Calculated properties

formula	symmetry	functional	remark	formation energy referenced to the Cm phases of In3Al3As5Sb and In3Al3N5Sb [meV atom⁻¹]
In3Al3As3N2Sb	Cm	optB88-vdW	doubtful: it includes the strain energy of another functional's geometry	110.9